DFT results

At the DFT-PBE level, a (101̄0)-oriented surface of WCu₅ intermetallic (space group P6₃22, hexagonal) (11.7 Å thick film) shows a density of states within about 0.2 eV of the Fermi level of 0.843 states/eV per atom.
At the DFT-PBE level, the (001) surface of MnTe2 (space group Pa-3) (12.8 Å film) shows a density of states within about 0.2 eV of the Fermi level of 0.594 states/eV per atom, a spin polarisation near the Fermi level of 4.98 % and a largest spin moment on one atom of 3.605 μB.
According to rev-vdW-DF2, a (112̄0)-oriented surface of FeCo₂ intermetallic (space group P6̄m2, hexagonal) (7.3 Å thick film) has a density of states within about 0.2 eV of the Fermi level of 0.977 states/eV per atom, a spin polarisation near the Fermi level of -61.49 % and a largest spin moment on one atom of 2.885 μB.
According to DFT-PBE, Fe2CoNi (space group Pmmm) has a density of states within about 0.2 eV of the Fermi level of 1.002 states/eV per atom, a mean Fermi velocity of 2.995 10⁵ m/s, a spin polarisation near the Fermi level of -63.72 % and a largest spin moment on one atom of 2.606 μB.
At the DFT-PBE level, a (100)-oriented surface of zirconium iron palladium silicide ZrFePdSi₂ (space group I4̄m2, tetragonal) (5.8 Å thick film) (remark: doubtful) shows a density of states within about 0.2 eV of the Fermi level of 0.916 states/eV per atom.
According to optB88-vdW, L12 LaPd₃ (space group Pm3̄m, cubic) (remark: doubtful) has a density of states within about 0.2 eV of the Fermi level of 0.255 states/eV per atom.
According to DFT-PBE, a (010)-oriented surface of titanium niobium silicide TiNbSi₄ (space group Amm2, orthorhombic) (7.0 Å thick film) has a density of states within about 0.2 eV of the Fermi level of 0.488 states/eV per atom.
According to DFT-PBE, a (110)-oriented surface of Heusler NbRu₂Al (4.4 Å thick film) has a density of states within about 0.2 eV of the Fermi level of 0.841 states/eV per atom.
According to DFT-PBE, ordered W₀.₅Mo₀.₅Si₂ (space group C2/m, monoclinic) has a density of states within about 0.2 eV of the Fermi level of 0.085 states/eV per atom.
According to r2SCAN+D4, the (11-20) surface of Si3C (space group P3m1) (5.1 Å film) has a density of states within about 0.2 eV of the Fermi level of 0.424 states/eV per atom.
At the DFT-PBE level, ordered Ta₀.₅Nb₀.₅N (space group P6̄m2, hexagonal) (remark: doubtful) shows a density of states within about 0.2 eV of the Fermi level of 0.071 states/eV per atom.
According to DFT-PBE, SnSi₄C₃Ge₂ (space group R3m, rhombohedral) has a density of states within about 0.2 eV of the Fermi level of 0.126 states/eV per atom.
At the DFT-PBEsol level, a (001)-oriented surface of InBi intermetallic (space group P4/nmm, tetragonal) (4.9 Å thick film) (remark: doubtful) shows a density of states within about 0.2 eV of the Fermi level of 0.278 states/eV per atom.
At the DFT-PBE level, a (001)-oriented surface of VO₂(B) (space group C2/m, monoclinic) (18.5 Å thick film) shows a density of states within about 0.2 eV of the Fermi level of 0.431 states/eV per atom, a spin polarisation near the Fermi level of 99.13 % and a largest spin moment on one atom of 0.972 μB.
At the DFT-PBE level, a (0001) thin film of Pt₂Ni intermetallic (~13 Å slab cut parallel to {111} of the cubic parent structure, with Pd occupying the outermost Pt sites) shows a density of states within about 0.2 eV of the Fermi level of 1.488 states/eV per atom, a spin polarisation near the Fermi level of -62.24 % and a largest spin moment on one atom of 0.959 μB.
At the revPBE level, the (100) surface of TiSi (space group Cmmm) (10.9 Å film) shows a density of states within about 0.2 eV of the Fermi level of 0.674 states/eV per atom.
At the DFT-PBEsol level, the (010) surface of LiAuAsCl (space group Pmmn) (14.3 Å film) shows a density of states within about 0.2 eV of the Fermi level of 0.159 states/eV per atom.
According to AM05, a (010)-oriented surface of ordered Ta₀.₅Nb₀.₅ (space group Cmme, orthorhombic) (4.7 Å thick film) has a density of states within about 0.2 eV of the Fermi level of 1.358 states/eV per atom.
At the DFT-PBEsol level, a (100)-oriented surface of Hf₄CN (space group Cmmm, orthorhombic) (7.6 Å thick film) shows a density of states within about 0.2 eV of the Fermi level of 0.822 states/eV per atom.
At the DFT-PBEsol level, a (0001)-oriented surface of delta-Al₃Ni₂ (4.9 Å thick film) shows a density of states within about 0.2 eV of the Fermi level of 0.341 states/eV per atom.
At the DFT (r2SCAN) level, a (001)-oriented surface of thorium germanide ThGe₂ (space group Cmcm, orthorhombic) (7.9 Å thick film) shows a density of states within about 0.2 eV of the Fermi level of 0.402 states/eV per atom.
At the DFT-PBE level, a (010)-oriented surface of ordered Hf₀.₅Zr₀.₅N (space group C2/m, monoclinic) (7.9 Å thick film) shows a density of states within about 0.2 eV of the Fermi level of 0.586 states/eV per atom.
At the DFT (r2SCAN) level, a (112̄0)-oriented surface of molybdenum nitride MoN (space group P6₃/mmc, hexagonal) (4.2 Å thick film) (remark: doubtful) shows a density of states within about 0.2 eV of the Fermi level of 0.407 states/eV per atom.
At the DFT-PBE level, the ruthenium cobalt nickel germanide RuCoNiGe₆ (space group P3m1, trigonal) shows a density of states within about 0.2 eV of the Fermi level of 0.496 states/eV per atom.
According to PBE+rVV10L, a (110)-oriented surface of niobium nickel silicide NbNiSi (space group F4̄3m, cubic) (9.8 Å thick film) has a density of states within about 0.2 eV of the Fermi level of 0.421 states/eV per atom.
According to DFT-PBEsol, ThCr2Si2-type BaRu2As2 (space group I4/mmm) has a density of states within about 0.2 eV of the Fermi level of 0.370 states/eV per atom.
At the DFT (r2SCAN) level, Ti₂CN (space group Pmmn, orthorhombic) shows a density of states within about 0.2 eV of the Fermi level of 0.276 states/eV per atom.
At the DFT (LDA) level, a (010)-oriented surface of titanium tantalum niobium carbide TiTa₃NbC₅ (space group Imm2, orthorhombic) (6.7 Å thick film) (remark: doubtful) shows a density of states within about 0.2 eV of the Fermi level of 0.343 states/eV per atom.
At the DFT-PBE level, PdAuSn₈ intermetallic (space group C222, orthorhombic) (remark: doubtful) shows a density of states within about 0.2 eV of the Fermi level of 0.440 states/eV per atom.
At the r2SCAN+D3(BJ)-ATM level, a (110)-oriented surface of Ac (space group Fm3̄m, cubic) (11.7 Å thick film) (remark: doubtful) shows a density of states within about 0.2 eV of the Fermi level of 1.485 states/eV per atom.
At the DFT (r2SCAN) level, the niobium vanadium nitride Nb₃VN₄ (space group P6̄m2, hexagonal) shows a density of states within about 0.2 eV of the Fermi level of 0.238 states/eV per atom.
At the DFT-PBE level, the (0001) surface of RuCo2 (space group P-3m1) (18.7 Å film) shows a density of states within about 0.2 eV of the Fermi level of 1.518 states/eV per atom, a spin polarisation near the Fermi level of -20.61 % and a largest spin moment on one atom of 1.618 μB.